First-principles data

Ag₂CuAl₄ (Imm2), neutral silver vacancy defect (VAg) (next to 2 Ag, 9 Al and 1 Cu), 35-atom cell, from the pure elements by HSE06 hybrid DFT (remark: doubtful: it includes the strain energy of another functional's geometry) → ΔEf 0.46 eV